According to r2SCAN, a neutral missing Cu atom (VCu) in AgAuCu2 (P4/mmm) (32-atom cell) has an average outward relaxation of the first-neighbor shell around the defect of -0.018 Å and a maximum displacement of a host atom from its unrelaxed position of 0.099 Å. According to r²SCAN+D3(BJ), Ag3CaSr2 (P-3m1) has a density of states within about 0.4 eV of the Fermi energy of 0.675 states/eV per atom.